DFT results

[PBEsol on HSE06 geometries] α-quartz GeO2 [P3121], Y on Ge's site next to Y on Ge's site, charge -1, spin 1/2, about C1 symmetry (remark: this charge is never the stable one): net spin on all the Ge atoms = -0.02 electrons, net spin on all the O atoms = 1.01 electrons, net spin on all the Y atoms = 0.00 electrons
[DFT-HSE06] germanium (Ge), Si_Ge-H_i complex, experimental lattice constants, 0 charge state, S = 1/2, approximate C_3v symmetry (remark: this charge is never the stable one; probably depends on the cell's size): net spin on all the Ge atoms = 0.74 electrons, net spin on all the H atoms = 0.09 electrons, net spin on all the Si atoms = 0.16 electrons